Computed values

HSE06 on r2SCAN geometries run on amorphous phase of InGaZnO4 (3 K/ps quench), Zn atom (bonded to 4 O at 1.86 to 2.05 Å), defect-free, quenched sample 7 (remark: such values missed their lab check; a learned potential made the glass) finished: nuclear quadrupole coupling constant C_Q of ⁶⁷Zn = -22.4 MHz